1. UTl2Rb3S6 (space group C2/m): r2SCAN+rVV10 heat of formation -1.1 eV/atom
2. GaAlS3 (space group Cc): HSE computed VBM–CBM gap 3.4 eV